DFT results

compound  symmetry  system  method  result  experiment
CaYCu₂Ga  Imm2, orthorhombic  -  DFT-r2SCAN  average volume per atom 20 Å3/atom  -
SrYMg₄Pt₂  Amm2, orthorhombic  +2% axial strain in the [100] direction  DFT-HSE06  density of states N(E) averaged over approximately E_F ± 0.2 eV 0.440 states/eV per atom  -
ordered Sn₀.₇₅Ge₀.₂₅Se₂  P-3m1, trigonal  -  v2-sregTM  calculated electronic band gap 0.5 eV  -
Fe4ZnGaN2  P-6m2  -  DFT-r2SCAN  mass density 7.477 g cm⁻³; average nearest-neighbor distance 2.104 Å; lattice parameter a 2.797 Å; c 12.67 Å; mean bond length between the Fe site and its 3 nearest neighbours 1.953 Å  -
Ti4RuCo4Ni  P4/mmm  -  DFT-r2SCAN  ΔE_f -0.3 eV/atom  -
IrIn₂  Fddd, orthorhombic  (001)-plane biaxial strain: -1.5%  PET-MAD-S 1.6 (machine-learned potential)  average volume per atom 20 Å3/atom  -
CaNiSi₂  P6₃/mmc, hexagonal  under uniaxial strain of +2% in the [0001] direction, other dimensions fixed  mTASK  density of states N(E) averaged over approximately E_F ± 0.2 eV 0.255 states/eV per atom  -
CdGd₃O  R-3m, rhombohedral  -  LDA+U+SOC  magnetization M 0.0 μ_B/atom  -
Cs2Rb2AgAuP2  C2  +1.2% shear strain between [010] and [100]  TASK  harmonic mean of the directional hole effective masses 1.844 m₀  -
L10 FeNi  P4/mmm, tetragonal  -  r²SCAN-L  magnetization M 1.6 μ_B/atom  Fe0.5Ni0.5 (alloy, Fm-3m): saturation moment per atom 1.56 μB (single crystal, 300 K, disordered, volume magnetization)
Ni₂CuSe₆  C2/m, monoclinic  -2% axial strain in the [010] direction  DFT-PBEsol  lattice parameter a 11.06 Å; b lattice parameter 3.496 Å; c 8.076 Å; mass density 6.980 g cm⁻³; average nearest-neighbor distance 2.376 Å; shortest Cu–neighbor distance in the first coordination shell 2.430 Å  -
elemental sulfur  C2/c, monoclinic  P = 6 GPa  TPSS  calculated electronic band gap 1.2 eV  S (native sulfur, Fddd) at ambient pressure: band gap 2.6 eV (approximate)